Calculated properties

a Ru monomer at a close-packed step on Ir(100) was studied in r2SCAN+rVV10 (remark: functionals disagree on its spin), where its minimum Ir distance at the step's foot equals 2.53 Å, its Bader partial charge at the base of the step equals 0.35 e and its absolute value of the Hirshfeld magnetic moment at the step's foot equals 1.78 Bohr magnetons. a single Cu adatom on the Ru_0.75Ir_0.25 top layer of Ru(0001) was studied in r2SCAN+rVV10 (remark: the added element's arrangement is assumed), where its closest Ir separation at the energetically most favourable adsorption site equals 2.47 Å, its height h at the preferred adsorption site, above the top atom of the clean surface equals 1.92 Å, its net Bader charge at the lowest-energy adsorption site equals 0.14 e and its adatom local spin magnetic moment, magnitude, by Hirshfeld analysis at the energetically most favorable site equals 0.00 Bohr magnetons. Within PBEsol, an isolated Mo atom adsorbed on Rh(111) covered by two pseudomorphic Ir overlayers (remark: the added element's arrangement is assumed) is found to have a closest Ir separation at the energetically most favourable adsorption site of 2.35 Å, a height h at the preferred adsorption site, above the top atom of the clean surface of 1.80 Å, a net Bader charge at the lowest-energy adsorption site of 0.76 e, an adatom local spin magnetic moment, magnitude, by Hirshfeld analysis at the energetically most favorable site of 0.00 Bohr magnetons and a hcp-hollow energy minus fcc-hollow energy of -0.202 eV.